DFT-r2SCAN run on K2AgCuF6 [P21/c] finished: largest atomic magnetic moment = 1.03 μB, Js = 0.00 T, FM stabilisation energy against the most favourable competing order = -50 meV per magnetic atom
DFT-r2SCAN run on Hg2NiWO6 [R3] finished: largest atomic magnetic moment = 1.61 μB, Js = 0.08 T, FM stabilisation energy against the most favourable competing order = 0.0 meV per magnetic atom